First-principles data

Compound & Symmetry & Case & Theory & Remark & Cutoff frequency for 50% of the phonon heat transport [cm-1] & Cutoff frequency for 90% of the phonon heat transport [cm-1] \\
\hline
Cu$_3$Sm$_3$Sb$_4$ & I$\bar{4}$3d & at 300 kelvin & r²SCAN & - & 42 & 118 \\
ordered ZnTe$_{0.5}$Se$_{0.5}$ & P3m1 & at 300 kelvin & r2SCAN+rVV10 & - & 43 & 82 \\
KDyS2 & R-3m & at 300 K & r2SCAN+rVV10 & - & 64 & 126 \\
Cs4Mn3Cl10 & I4/mmm & at 300 K & r2SCAN+U+rVV10 & - & 38 & 154 \\
lithium selenate (Li$_2$SeO$_4$) & R$\bar{3}$ & at 300 kelvin & r²SCAN & - & 45 & 110 \\
AlZn$_2$CuTe$_4$ & I$\bar{4}$2m & at 300 kelvin & r2SCAN+rVV10 & - & 33 & 72 \\
Ac1 O2 Se1 Y1 & P4mm & at 600 K & r²SCAN & - & 48 & 177 \\
SmBO3 & P-1 & at 600 K & r²SCAN & - & 61 & 204 \\
MgPTe$_3$ & C2/m & at 600 kelvin & r2SCAN+rVV10 & - & 30 & 60 \\
CaSr$_2$BaSe$_4$ & P2/m & at 600 kelvin & r2SCAN+rVV10 & - & 48 & 95 \\
niobium monosulfide (NbS) & P$\bar{6}$m2 & at 600 kelvin & r²SCAN & - & 109 & 183 \\
copper(II) selenite (CuSeO$_3$) & P2$_1$/c & at 300 kelvin & r2SCAN+rVV10 & - & 49 & 153 \\
ZrHfON$_2$ & I4mm & at 300 kelvin & r²SCAN & - & 54 & 258 \\
ZnGeF6 & R-3 & at 300 K & r²SCAN & - & 62 & 140 \\
Mo2Te3Se & P-6m2 & at 300 K & r2SCAN+rVV10 & - & 55 & 102 \\
CrSrP$_2$O$_7$ & P2$_1$/c & at 300 kelvin & r2SCAN+U & - & 56 & 173 \\
Co3Al2Si3O12 & Ia-3d & at 300 K & r2SCAN+U & - & 120 & 510 \\
LiScF4 & I41/a & at 300 K & r²SCAN & - & 79 & 301 \\
Ag1 Al2 Cu1 Te4 & I-4 & at 300 K & r2SCAN+rVV10 & - & 25 & 75 \\
LuBiO2 & R-3m & at 600 K & r²SCAN & - & 68 & 294 \\
GaAlO2 & R-3m & at 600 K & r²SCAN & These force constants put the top of the spectrum at 736 cm⁻¹, where frozen waves give 822, so the fit is doubtful & 220 & 468 \\
V$_4$MgS$_8$ & F$\bar{4}$3m & at 600 kelvin & r²SCAN & - & 57 & 101 \\
IrFeBr$_6$ & P$\bar{3}$1c & at 600 kelvin & r2SCAN+U+rVV10 & - & 35 & 70 \\
Ga$_2$CoSe$_4$ & I$\bar{4}$ & at 300 kelvin & r²SCAN & - & 41 & 82 \\